With PBE0-D3(BJ), we obtain for the gas-phase reaction Sc(SiMe3)3 → Sc(SiMe3)2 + SiMe3 a reactant Sc-Si distance to the leaving group of 2.727 Å, a cumulative Wiberg-Mayer bond order of the leaving ligand to the remaining fragment of 0.81, a relaxed force constant of the dissociating bond of 90 N/m, a net Bader charge on the leaving group in the reactant of -0.50 e and a vertical bond dissociation energy, electronic energy only of 218 kJ/mol.